Calculated properties

Q: What does mBEEF give for a film, in (110) orientation, of Pd2AgSb (about 9 Å thick (on the ordered crystal's own axes), with Au for the outermost Ag)?
A: The density of states within about 0.2 eV of the Fermi energy is 0.512 states/eV per atom.